Crystal; Symmetry; System; Theory; Calculated band-gap energy [eV]
β-Ge₃N₄; P6₃/m; (0001) slab, 4.6 Å film; PBE0@PBE; 2.30
vanadium manganese nitride (VMnN); I4₁md; (110) slab, 5.6 Å film; PBE; 0.00